Simulation summary

Q: What does r²SCAN with spin–orbit coupling give for monoclinic YAgMo2O8 (space group C2/m)?
A: The valence spin splitting is 0.00 meV, the valence spin splitting coefficient α is 0.00 eV Å, the conduction spin splitting is 0.00 meV and the conduction spin splitting coefficient α is 0.00 eV Å.

Task: estimate the r²SCAN with spin–orbit coupling result for monoclinic InAl2N3 (space group Cc).
Answer: valence spin splitting 5 meV and conduction spin splitting 0.00 meV

Task: estimate the r²SCAN with spin–orbit coupling result for C2H6Se2 (space group Fdd2).
Answer: valence spin splitting 1 meV, valence spin splitting coefficient α 0.07 eV Å and conduction spin splitting 2 meV

Task: estimate the r²SCAN with spin–orbit coupling result for C18H12Cl3OP (space group P-1).
Answer: valence spin splitting 0.00 meV, valence spin splitting coefficient α 0.00 eV Å, conduction spin splitting 0.00 meV and conduction spin splitting coefficient α 0.00 eV Å

Task: estimate the r²SCAN with spin–orbit coupling result for orthorhombic K8Sb2Se (space group Immm).
Answer: valence spin splitting 0.00 meV, valence spin splitting coefficient α 0.00 eV Å, conduction spin splitting 0.00 meV and conduction spin splitting coefficient α 0.00 eV Å

Task: estimate the r²SCAN with spin–orbit coupling result for TaOSe (space group P21/c).
Answer: valence spin splitting 0.00 meV, valence spin splitting coefficient α 0.00 eV Å, conduction spin splitting 0.00 meV and conduction spin splitting coefficient α 0.00 eV Å

Task: estimate the r²SCAN with spin–orbit coupling result for trigonal TlTa3O6(SeO3)2 (space group P-3m1).
Answer: valence spin splitting 0.00 meV, valence spin splitting coefficient α 0.00 eV Å, conduction spin splitting 0.00 meV and conduction spin splitting coefficient α 0.00 eV Å

Q: What does r²SCAN with spin–orbit coupling give for triclinic C17H10AgF5N4O2 (space group P-1)?
A: The valence spin splitting is 0.00 meV, the valence spin splitting coefficient α is 0.00 eV Å, the conduction spin splitting is 0.00 meV and the conduction spin splitting coefficient α is 0.00 eV Å.

Q: What does r²SCAN with spin–orbit coupling give for monoclinic Cs2W(O2)4 (space group P2_1/c)?
A: The valence spin splitting is 0.00 meV, the valence spin splitting coefficient α is 0.00 eV Å, the conduction spin splitting is 0.00 meV and the conduction spin splitting coefficient α is 0.00 eV Å.

Q: What does r²SCAN with spin–orbit coupling give for CsKCaH4 (space group I4mm)?
A: The valence spin splitting is 52 meV and the conduction spin splitting is 0.00 meV.

Q: What does r²SCAN with spin–orbit coupling give for trigonal SbTeAt (space group P3m1)?
A: The valence spin splitting is 200 meV, the conduction spin splitting is 400 meV and the conduction spin splitting coefficient α is 4.1 eV Å.

Q: What does r²SCAN with spin–orbit coupling give for monoclinic Rb2AcSbTe4 (space group P2/m)?
A: The valence spin splitting is 0.00 meV, the valence spin splitting coefficient α is 0.00 eV Å, the conduction spin splitting is 0.00 meV and the conduction spin splitting coefficient α is 0.00 eV Å.

Q: What does r²SCAN with spin–orbit coupling give for C14H16N2 (space group P21/c)?
A: The valence spin splitting is 0.00 meV, the valence spin splitting coefficient α is 0.00 eV Å, the conduction spin splitting is 0.00 meV and the conduction spin splitting coefficient α is 0.00 eV Å.

Task: estimate the r²SCAN with spin–orbit coupling result for orthorhombic CH3KN2O (space group Pbca).
Answer: valence spin splitting 0.00 meV, valence spin splitting coefficient α 0.00 eV Å, conduction spin splitting 0.00 meV and conduction spin splitting coefficient α 0.00 eV Å

Q: What does r²SCAN with spin–orbit coupling give for monoclinic C14H20Cl2N2Na2O7S2 (space group C2)?
A: The valence spin splitting is 1 meV and the conduction spin splitting is 0.00 meV.

Task: estimate the r²SCAN with spin–orbit coupling result for tetragonal ZnGa2S4 (space group P-42m).
Answer: valence spin splitting 0.00 meV and conduction spin splitting 0.00 meV